- Pd at the Σ11 (332)[1-10] STGB in bcc Mo, solute swapped for a Mo atom 1.9 Å from the plane of the boundary, one per 0.93 nm² of boundary area: r²SCAN (remark: this method missed its lab check) segregation energy from a substitutional site in bulk Mo (negative if bound) -1.14 eV
- Ar at the coincidence interface of Mo(001) with TiN(001), one solute atom per 0.79 nm², matched at 8:9 surface cells, rotated by 45°, TiN strained by -0.7% and -0.7%: GGA-PBEsol (remark: not checked against measurements; an idealized interface, with no sites tried inside the TiN) segregation energy from a substitutional site in bulk Mo (negative if bound) (most stable site) -3.27 eV